Simulation summary

PBEsol run on Co2CuMnN [P2/m], Zn_Cu center, 1 of 6 replaced finished: electronic density of states near the Fermi level (within about 0.4 eV) = 0.924 states/eV per atom, DOS spin polarization near E_F = -20.88 %, total spin moment per cell = 23.89 μB, highest spin moment of any atom = 2.264 μB
PBEsol+DMFT run on NiB [Cmcm], Sb substituting for Ni, 1 in 12 finished: largest local d moment surviving at long times in the paramagnet = 0.059 μB, largest unscreened (instantaneous) d-shell local moment = 1.056 μB
HISS+SOC run on InPdPtSc(110) [F-43m], 4.6 Å thick layer (remark: doubtful) finished: electronic density of states near the Fermi level (within about 0.2 eV) = 0.389 states/eV per atom
r2SCAN run on Mn3O6W [R-3], neutral V_Mn center, vs. pure elements, 40 atoms/cell (remark: not the ground state; doubtful) finished: E_form = 2.22 eV
PET-MAD-S 1.6 (machine-learned potential) run on Cd2PbSe4Zn [Cm] finished: lowest q = 0 optical phonon frequency ν_opt (minus sign if imaginary) = 26.42 cm⁻¹
PBEsol run on NiSnZr4 [P4/mcc], Sb_Sn center, 1 of 4 replaced finished: electronic density of states near the Fermi level (within about 0.4 eV) = 1.130 states/eV per atom
PBEsol run on Al3Cd2InO8 [Cm], Au_Cd center (site 2 of 2), 1 of 4 replaced finished: total spin moment per cell = 1 μB, highest spin moment of any atom = 0.272 μB
HSE06 run on Y4CuIn [P21/m], (010) surface, 10.4 Å film finished: electronic density of states near the Fermi level (within about 0.2 eV) = 0.759 states/eV per atom